Simulation summary

When a neutral Mg interstitial in MgLa$_{2}$Au$_{3}$Ga$_{4}$ (P-4m2, #115) (30-atom cell) is calculated with BEEF-vdW, the N(E) within ~0.4 eV of E$_{F}$ is 0.460 states/eV per atom.
When CdZn2STe2 (C222) is calculated with LDA, the N(E) within ~0.4 eV of E$_{F}$ is 0.054 states/eV per atom.
We ran OFR2 on Sc substituting for Y (next to 6 S) in Y3SeS2 (P-3m1) (1 in 12) and found that its N(E) within ~0.4 eV of E$_{F}$ is 0.498 states/eV per atom.
We ran r2SCAN+rVV10 on SrNi$_{2}$Zn$_{3}$ (P6/mmm, #191) and found that its N(E) within ~0.4 eV of E$_{F}$ is 0.483 states/eV per atom.
When Ba$_{3}$Ir$_{4}$In$_{4}$ (I-42m, #121) is calculated with r2SCAN, the N(E) within ~0.4 eV of E$_{F}$ is 0.676 states/eV per atom.
When a neutral S vacancy (site 2 of 4) in In3Ga3S8 (Imm2) (28-atom cell) is calculated with r2SCAN, the N(E) within ~0.4 eV of E$_{F}$ is 0.191 states/eV per atom.
When the neutral Ar interstitial in BaNb$_{5}$O$_{8}$ (P4/m, #83) (28-atom cell) is calculated with HISS, the N(E) within ~0.4 eV of E$_{F}$ is 0.126 states/eV per atom.
We ran BEEF-vdW on N substituting for O (4-fold site) in FeCu3O6 (Cmmm) (1 in 18) (remark: not the ground state) and found that its N(E) within ~0.4 eV of E$_{F}$ is 0.553 states/eV per atom, its spin polarization near the Fermi level is 5.88 %, its net spin magnetisation per cell is 6.731 Bohr magnetons and its maximum site-projected spin moment is 3.075 Bohr magnetons.
When an Au dopant on a Cu site (next to 8 Al, 4 Cu and 2 Ni) in PtNi$_{2}$Cu$_{3}$Al$_{6}$ (Fmm2, #42) (1 in 6) is calculated with HSE06, the N(E) within ~0.4 eV of E$_{F}$ is 0.184 states/eV per atom.
We ran r2SCAN on Ag substituting for Au in LaYAuZn (F-43m) (1 in 8) and found that its N(E) within ~0.4 eV of E$_{F}$ is 0.813 states/eV per atom.
When a neutral Sb vacancy in Zr5Sb3P (P63/mcm) (36-atom cell) is calculated with LDA, the N(E) within ~0.4 eV of E$_{F}$ is 0.597 states/eV per atom.
We ran HSE06 on a Sn dopant on an Al site in MgSc$_{2}$Ru$_{4}$Al (P4/mmm, #123) (1 in 4) and found that its N(E) within ~0.4 eV of E$_{F}$ is 0.681 states/eV per atom.
We ran PBEsol on CaMgAgAu$_{4}$ (I-4m2, #119) and found that its N(E) within ~0.4 eV of E$_{F}$ is 0.318 states/eV per atom and its mixing energy relative to CaMgAg$_{5}$ and CaMgAu$_{5}$ in the I-4m2 structure is -39.13 meV/atom.
When Ni$_{3}$In (P6$_{3}$/mmc, #194) is calculated with LDA, the N(E) within ~0.4 eV of E$_{F}$ is 1.212 states/eV per atom and the maximum site-projected spin moment is 0.155 Bohr magnetons.
We ran revTPSS on Mo2CuAl3 (P63/mmc) and found that its N(E) within ~0.4 eV of E$_{F}$ is 0.479 states/eV per atom.
We ran LDA on Ni at a substitutional site in alpha-tin (Fd-3m, #227) (1 in 32) and found that its N(E) within ~0.4 eV of E$_{F}$ is 0.261 states/eV per atom.
When a Sn dopant on a Ga site (site 1 of 3) in Sr$_{2}$Au$_{3}$CuGa$_{4}$ (C222, #21) (1 in 12) is calculated with HSE06, the N(E) within ~0.4 eV of E$_{F}$ is 0.356 states/eV per atom.
We ran PBEsol on Mn$_{3}$PtNi$_{4}$ (C2/m, #12) and found that its N(E) within ~0.4 eV of E$_{F}$ is 1.077 states/eV per atom, its spin polarization near the Fermi level is 25.70 % and its maximum site-projected spin moment is 3.311 Bohr magnetons.
We ran r2SCAN+SOC on a Zr dopant on a Ti site (14-fold site) in Ti$_{4}$GeN$_{2}$ (Cmcm, #63) (1 in 24) and found that its N(E) within ~0.4 eV of E$_{F}$ is 0.473 states/eV per atom.
We ran r2SCAN on Zr$_{5}$Pb$_{3}$Sn (P6$_{3}$/mcm, #193) and found that its N(E) within ~0.4 eV of E$_{F}$ is 0.571 states/eV per atom.
When a Pt dopant on an Au site in Nb$_{6}$RhAu (Pm-3, #200) (1 in 4) is calculated with HSE06, the N(E) within ~0.4 eV of E$_{F}$ is 0.763 states/eV per atom.
When Mg substituting for Zn (8-fold site) in Ru9Zn7Sb8 (Fm-3m) (1 in 7) is calculated with OFR2, the N(E) within ~0.4 eV of E$_{F}$ is 0.743 states/eV per atom.
We ran HSE06 on Ca$_{2}$Pt$_{3}$Cu (R-3m, #166) and found that its N(E) within ~0.4 eV of E$_{F}$ is 0.390 states/eV per atom.
When the neutral F interstitial in WTi$_{3}$O$_{8}$ (Pmm2, #25) (24-atom cell) is calculated with PBEsol, the N(E) within ~0.4 eV of E$_{F}$ is 0.426 states/eV per atom, the spin polarization near the Fermi level is 18.17 %, the net spin magnetisation per cell is 1.658 Bohr magnetons and the maximum site-projected spin moment is 0.244 Bohr magnetons.